* fluorinated m-HfO$_{2}$($\bar{1}$11) slab with 18.3 F atoms per nm² of surface, surface Hf atom (bonded to 4 F and 4 O; 2.2 Å below the adsorbate-free surface's top heavy atom) beside intact adsorbed acetic acid, adsorbed at an areal density of 0.76/nm²: r²SCAN ΔSCF on r²SCAN+rVV10 geometries (remark: its lab check passed, but had no case like this; the surface is metastable, as it has a lower form; its calibration, in a metal, may not carry over; a bond of the surface opens; less sure for a transition metal in a compound) E$_{B}$(Hf 4f7/2) (adsorbate-free surface E$_{vac}$ = 0, calibrated to one experimental line) 24.72 eV